Ga3Al3P2Sb4 in Cm
functional: PET-OMAD-S (machine-learned potential)
shear modulus (Hill average): 29.97 GPa
Young's modulus (Hill average): 76.59 GPa
Poisson's ratio (Hill average): 0.278
Vickers hardness (empirical estimate): 4.526 GPa
longitudinal speed of sound in a polycrystal: 4.638 km/s
transverse speed of sound in a polycrystal: 2.574 km/s

Sn-Pb compound SnPb$_{3}$ in Pmmn
functional: DFT (PBEsol)
formation energy: 0.25 eV/atom

Cs$_{2}$K$_{3}$AuO$_{2}$Te in P$\bar{4}$m2
functional: TM
remark: doubtful
hole mass (harmonic mean over directions): 1.670 m_e

rubidium lithium cadmium fluoride (Rb$_{2}$LiCdF$_{6}$) in Fm$\bar{3}$m
functional: PET-MAD-S 1.6 (machine-learned potential)
shear modulus (Hill average): 21.07 GPa
Young's modulus (Hill average): 54.46 GPa
elastic constant C11: 62.62 GPa
elastic constant C12: 34.36 GPa
elastic constant C44: 27.53 GPa
Poisson's ratio (Hill average): 0.293

zirconium titanium silicide (ZrTiSi) in I4/mmm
functional: WC
density of states within about 0.2 eV of the Fermi level: 0.881 states/eV per atom

ZrIr$_{2}$SiGe in I4mm
functional: PET-OMat-S (machine-learned potential)
remark: without LO-TO splitting
highest zone-center phonon frequency: 532 cm-1

Rb$_{2}$I$_{3}$BrF$_{2}$ in I4mm
functional: PBE0-1/3+SOC
theoretical band gap: 3.43 eV

Pa-Ru-In compound PaRu$_{2}$In in Fm$\bar{3}$m
functional: r2SCAN meta-GGA
volume: 18.4 Å³/atom

Al$_{4}$Si$_{2}$SeS in I$\bar{4}$2m
functional: DFT (PBEsol)
volume: 22.4 Å³/atom

La-Co-Sn compound LaCoSn$_{6}$ in P4/mmm
functional: HSE06 hybrid DFT
volume: 26.1 Å³/atom

platinum oxide (PtO) in F$\bar{4}$3m
functional: SCAN
density of states within about 0.2 eV of the Fermi level: 1.466 states/eV per atom
mean Fermi velocity: 3.028 10⁵ m/s

CsLiTeBr$_{4}$Cl$_{2}$ in C2, at p = 8 GPa
functional: r2SCAN meta-GGA
hole mass (harmonic mean over directions): 0.780 m_e

Sc-Pd-Sn compound ScPdSn in P$\bar{6}$2m
functional: LAK
density of states within about 0.2 eV of the Fermi level: 0.297 states/eV per atom

InGaB$_{2}$P$_{4}$ in C2, C2-type ordering
functional: PET-OMat-S (machine-learned potential)
formation energy: -0.06 eV/atom

sodium lead lanthanum bromide (NaPbLaBr$_{6}$) in P3
functional: DFT (PBEsol)
volume: 28.0 Å³/atom

lead aluminum oxide (PbAl$_{2}$O$_{4}$) in P2$_{1}$/m
functional: SevenNet-l3i5+D3(BJ) (machine-learned potential)
remark: without LO-TO splitting
highest zone-center phonon frequency: 724 cm-1